First-principles data

Task: estimate the WC result for sudburyite (PdSb) in P63/mmc (at 4 GPa).
Answer: D(E) averaged from about 0.2 eV below to about 0.2 eV above E$_{F}$ 0.445 states/eV per atom and ⟨v$_{F}$⟩ 7.647 10⁵ m/s

Q: What does PBEsol give for FeNiN in P4/mmm, No. 123 (+0.5% biaxial strain in the (001) plane)?
A: The D(E) averaged from about 0.2 eV below to about 0.2 eV above E$_{F}$ is 0.735 states/eV per atom, the ⟨v$_{F}$⟩ is 2.730 10⁵ m/s, the spin polarisation of the electronic states near the Fermi level is -11.79 %, the maximum local spin moment is 2.125 μB, the strain energy E$_{s}$ is 0.729 meV per atom and the average in-plane stress (tensile positive) is 2.468 GPa.

Task: estimate the vdW-DF-cx result for CaCuP in P63/mmc (-1% biaxial strain in the (0001) plane).
Answer: D(E) averaged from about 0.2 eV below to about 0.2 eV above E$_{F}$ 0.166 states/eV per atom

Task: estimate the PBE+D4 result for Li$_{3}$Au in Fm$\bar{3}$m, No. 225.
Answer: D(E) averaged from about 0.2 eV below to about 0.2 eV above E$_{F}$ 0.312 states/eV per atom, ⟨v$_{F}$⟩ 7.628 10⁵ m/s, G$_{VRH}$ 12.08 GPa, polycrystalline Young's modulus (Hill) 32.72 GPa, elastic stiffness coefficient c$_{11}$ 40.34 GPa and elastic stiffness coefficient c$_{12}$ 35.93 GPa

Task: estimate the PW91 result for Nb$_{2}$CoAl in F$\bar{4}$3m, No. 216.
Answer: D(E) averaged from about 0.2 eV below to about 0.2 eV above E$_{F}$ 1.198 states/eV per atom, ⟨v$_{F}$⟩ 2.095 10⁵ m/s, spin polarisation of the electronic states near the Fermi level -40.90 % and maximum local spin moment 0.857 μB

Q: What does PBE give for TiPtIr$_{2}$Si$_{4}$ in Pm, No. 6 (at 10 GPa)?
A: The D(E) averaged from about 0.2 eV below to about 0.2 eV above E$_{F}$ is 0.417 states/eV per atom.

Task: estimate the SCAN result for InAuSb2 in P3m1.
Answer: D(E) averaged from about 0.2 eV below to about 0.2 eV above E$_{F}$ 0.525 states/eV per atom and ⟨v$_{F}$⟩ 6.568 10⁵ m/s

Task: estimate the PBEsol result for Cu$_{2}$TiPd in P4/mmm, No. 123 (on the lattice of Cu2ZrPd).
Answer: D(E) averaged from about 0.2 eV below to about 0.2 eV above E$_{F}$ 1.163 states/eV per atom and ⟨v$_{F}$⟩ 2.426 10⁵ m/s

Q: What does r²SCAN give for SrMn$_{2}$BiO$_{6}$ in I4mm, No. 107 (-3.6% uniaxial strain along [100])?
A: The D(E) averaged from about 0.2 eV below to about 0.2 eV above E$_{F}$ is 0.111 states/eV per atom, the spin polarisation of the electronic states near the Fermi level is 100 %, the maximum local spin moment is 2.969 μB, the strain energy E$_{s}$ is 12.21 meV per atom and the applied uniaxial stress (σ > 0 for tension) is -9.711 GPa.

As measured, unstrained Fe0.5Co0.5 (B2, Pm-3m) has an ordered moment of 3 μB (for Fe, ordered alloy, approximate value, polarised neutron diffraction).
Task: estimate the r²SCAN result for CoFe in R$\bar{3}$m, No. 166 (+1.5% uniaxial strain along [0001]).
Answer: D(E) averaged from about 0.2 eV below to about 0.2 eV above E$_{F}$ 0.718 states/eV per atom, ⟨v$_{F}$⟩ 3.751 10⁵ m/s, spin polarisation of the electronic states near the Fermi level -64.57 % and maximum local spin moment 2.763 μB

Q: What does PBE give for delta-WC?
A: The D(E) averaged from about 0.2 eV below to about 0.2 eV above E$_{F}$ is 0.145 states/eV per atom, the ħω_p (directional average) is 3.122 eV, the Drude ħω_p (ab-plane component) is 3.145 eV, the ħω_p,c is 3.075 eV, the bulk resistivity × MFP, directional mean is 26.85 10⁻¹⁶ Ω m² and the basal-plane resistivity scaling figure of merit (ρ$_{0λ}$) is 25.52 10⁻¹⁶ Ω m².

Q: What does AM05 give for FeB-type HfSi in Pnma (+1.5% biaxial strain in the (001) plane, other dimensions held)?
A: The D(E) averaged from about 0.2 eV below to about 0.2 eV above E$_{F}$ is 0.225 states/eV per atom.